First-principles data

Crystal	Case	Theory	Remark	Enthalpy relative to the separated reactants at 298 K [kJ mol⁻¹]
pre-reaction complex of the gas-phase protolysis WOCl₄ + H₂O₂ → WO(OOH)Cl₃ + HCl	spin singlet	PBE0-D3(BJ)//ωB97X-D3(BJ)	not checked against measurements	-53.4
the reactant complex of the gas-phase abstraction RhH(CO)4 + CH3 → Rh(CO)4 + CH4	doublet	ωB97M-V//ωB97X-D3(BJ)	not checked against measurements	0.5
an intermediate of the gas-phase oxidative addition Pt(CH3)2 + SiH2Cl2 → Pt(SiH2Cl)(CH3)2Cl	singlet, with both the old and the new bonds	PBE0-D3(BJ)//ωB97X-D3(BJ)	not checked against measurements	-109.7
reactant complex of the gas-phase ligand exchange Ni(acac)2 + BH3 → NiH(acac) + BH2OC(CH3)(CHC(CH3)(O))	triplet; acac: acetylacetonate	PW6B95-D3(BJ)//ωB97X-D3(BJ)	not checked against measurements; a ground state's spin is unsure	-96.4
the product complex of the gas-phase ligand exchange MoF6 + Al(CH3)2Cl → MoClF5 + Al(CH3)2F	singlet	ωB97M-V//ωB97X-D3(BJ)	not checked against measurements	-52.9
pre-reactive complex in the gas-phase reaction of WCl₅ with Si(CH₃)(OSiH₃)₃ to give W(CH₃)Cl₄ and SiCl(OSiH₃)₃	doublet; second reactant: a molecular model of a methyl; surface modeled: a low-k organosilicate	ωB97M-V//ωB97X-D3(BJ)	not checked against measurements; strong spin-orbit coupling is left out	-53.2
reactant complex of the gas-phase ligand exchange NiCp2 + AlCl3 → NiCpCl + AlCpCl2	S = 1	ωB97M-V//ωB97X-D3(BJ)	not checked against measurements	-36.2
pre-reaction complex of the gas-phase protolysis ScCl₃ + H₂O₂ → Sc(OOH)Cl₂ + HCl	spin singlet	PW6B95-D3(BJ)//ωB97X-D3(BJ)	not checked against measurements	-107.7